Simulation summary

trigonal Ca1 Mn2 P2 [#164], +1.5% uniaxial strain along [0001] / HSE06 hybrid DFT / magnetic moment per atom 2.0 μ_B/atom